DFT results

When Na-doped wurtzite ZnO with 8.33% cation substitution and compensating O vacancies on 4.17% of O sites (stress-free, one quasi-random Zn44Na4O46 cell, single domain) is calculated with r2SCAN meta-GGA (remark: not checked against measurements), the elastic modulus C11 is 165 GPa, the elastic modulus C12 is 100 GPa, the elastic modulus C13 is 88 GPa, the elastic modulus C33 is 175 GPa and the elastic modulus C44 is 31 GPa.
We ran DFT (PBEsol) on Mg-doped polar orthorhombic HfO2 (Pca2₁) with Mg on 6.25% of cation sites and charge-compensating vacancies on 3.12% of O sites ((111) film at -2% biaxial strain, one quasi-random Hf30Mg2O62 cell, single domain, axis 1 the long one and 3 along the polarization as counted from fluorite) (remark: not checked against measurements) and found that its elastic modulus C11 is 393 GPa, its elastic modulus C22 is 392 GPa, its elastic modulus C33 is 396 GPa, its elastic modulus C23 is 140 GPa, its elastic modulus C13 is 131 GPa and its elastic modulus C12 is 164 GPa.
When w-GaN with 4.17% As on the anion sublattice (stress-free, Ga48N46As2 cell, single domain) is calculated with DFT-LDA (remark: not checked against measurements), the elastic modulus C11 is 346 GPa, the elastic modulus C12 is 131 GPa, the elastic modulus C13 is 95 GPa, the elastic modulus C33 is 389 GPa and the elastic modulus C44 is 91 GPa.
When polar orthorhombic (Pca21) ZrO2 with Sr on 3.12% of the cation sites and Nb on 6.25% of the cation sites (stress-free, one quasi-random Zr29Nb2SrO64 cell, single domain, axis 1 the long one and 3 along the polarization as counted from fluorite) is calculated with r2SCAN+rVV10 (remark: not checked against measurements), the elastic modulus C11 is 352 GPa, the elastic modulus C22 is 371 GPa, the elastic modulus C33 is 355 GPa, the elastic modulus C23 is 121 GPa, the elastic modulus C13 is 103 GPa and the elastic modulus C12 is 138 GPa.